DFT results

| formula | space group | system | functional | remark | result |
|---|---|---|---|---|---|
| ZrPd2 | I4/mmm | at the r2SCAN equilibrium geometry | HSE06 | the lattice has imaginary phonons at 295 K in one or more functionals | ballistic conductance per area (across the (001) plane) 0.429 ×10¹⁵ S/m²; ballistic conductance per area (across the (100) plane) 0.649 ×10¹⁵ S/m²; ballistic conductance per area (across the (110) plane) 0.649 ×10¹⁵ S/m²; ballistic conductance per area (across the (101) plane) 0.618 ×10¹⁵ S/m²; ballistic conductance per area (across the (111) plane) 0.635 ×10¹⁵ S/m² |
| reaction BH2(OH)(g) + e⁻ → BH(OH)(g) + H⁻(g) | - | - | r²SCAN-D4//ωB97X-D3(BJ) | not checked against measurements | thermochemical threshold energy at 0 K 3.53 eV |
| Si–Si bond breaking by HF attack on SiH2(SiH3)-SiH3 in water (cluster model for Si) | - | no further explicit waters, etchant at 1 mol/L, direct path with no adduct | ωB97M-V/C-PCM//B3LYP-D4 | this method missed its lab check; the change with temperature is unreliable | log10 of the Eyring rate per bond in s⁻¹ (80 °C, 1 mol/L of etchant) -16.3 |
| quartz (SiO2) | P3_221 | vacancy-Ge pair (V_O–Ge_Si), charge -1, spin 1/2, about C1 symmetry, nucleus: O with 1 Si at 1.57 Å and 1 Ge at 1.87 Å, 1.87 Å from the atom with the most spin | r²SCAN on HSE06 geometries | a lower, rearranged state exists; in a test radical the isotropic part was over 25% off the all-electron value | isotropic ¹⁷O hyperfine coupling a -152 MHz; axial ¹⁷O hyperfine coupling b (A∥ = a + 2b) -13.7 MHz |
| gas-phase reaction Ge(acac)2 → Ge(acac) + acac | - | acac: acetylacetonato | CCSD(T)//PBE0-D3(BJ) | not checked against measurements | bond dissociation enthalpy at 298 K 334.8 kJ/mol |
| gas-phase reaction SiF4(NH2Me) → SiF4 + MeNH2 | - | - | a collision-limit estimate on ωB97M-V//PBE0-D3(BJ) | not checked against measurements | log10 of an upper bound on the high-pressure rate constant in s⁻¹ (200 °C) 12.3 |
| an isolated pair of neutral S and Tc atoms | - | lowest electronic state found, relative to the separate atoms | scalar-relativistic Hartree-Fock | not checked against measurements | interaction energy (0.6 Å apart) 733.5 eV; interaction energy (0.7 Å apart) 450.3 eV; interaction energy (0.8 Å apart) 283.2 eV; interaction energy (0.9 Å apart) 177.6 eV; interaction energy (1 Å apart) 111.8 eV; interaction energy (1.1 Å apart) 71.03 eV |
| sublimation In2(OtBu)6(s) → In2(OtBu)6(g) | - | molecular crystal, space group P-1, 1 formula unit per primitive cell, an ordered model of a disordered crystal | rev-vdW-DF2 | this method missed its lab check on differences between like compounds; this functional's sublimation energies depend on the pseudopotentials | static sublimation energy (no vibrations) 147.3 kJ/mol; sublimation enthalpy at 298 K 143.8 kJ/mol; energy to separate the crystal into unrelaxed molecules 160.0 kJ/mol; energy change of a free molecule on relaxing from its shape in the crystal -12.7 kJ/mol |
| clean W(110) | - | reaction WCl5 → WCl4* + Cl* at a full inhibitor layer of (dimethylamino)trimethylsilane (bound by SiMe3(NMe2) → SiC5H14N* + ½ H2; 2.0 per nm²), less one molecule per cell,, surface cell area 1.48 nm², p = 10 Pa | transition-state theory on optB88-vdW//r²SCAN+rVV10 | not checked against measurements; from a constrained structure, not a true saddle; with estimated vibrations | Arrhenius activation energy of the reaction from the adsorbed state (400 °C) 0.24 eV; log10 of the rate constant of the reaction from the adsorbed state in s⁻¹ (400 °C) 11.4; log10 of the forward rate per site in s⁻¹, ignoring the reverse reaction (400 °C) 4.0 |
| amorphous InGaZnO4 | - | O atom (bonded to 3 In; 3.23 Å from the defect) at an O vacancy holding one H (charge +1; as H on metal; the missing O was bonded to 1 In, 1 Ga and 1 Zn; nearest metals Ga at 2.0 Å, Zn at 2.0 Å, In at 2.5 Å, Zn at 3.2 Å and In at 3.4 Å) | LAK on r²SCAN geometries | such values missed their lab check; a learned potential made the glass | quadrupole coupling C_Q of ¹⁷O 4.66 MHz |
| the aqueous cleavage of the Si-Si bond of SiH2(OH)-SiH2CH3 (a cluster model of carbon-doped silicon) by water | - | 3 further explicit waters, in pure water, direct path with no adduct | DLPNO-CCSD(T)/CBS//B3LYP-D4 plus ωB97M-V/SMD solvation | this method missed its lab check; the change with temperature is unreliable | log10 of the Eyring rate per bond in s⁻¹ (80 °C, in pure water) -9.2; log10 of the Eyring rate per bond in s⁻¹ (160 °C, in pure water) -6.5 |
| gas-phase protolytic ligand exchange between TiCl4 and (CH3)2NNH2 forming Ti(CH3N(CH3)NH)Cl3 and HCl | - | - | ωB97X-D3(BJ) | - | reaction entropy at 298 K and 1 bar -18.0 J/(mol K); zero-point contribution to the reaction enthalpy -13.1 kJ/mol |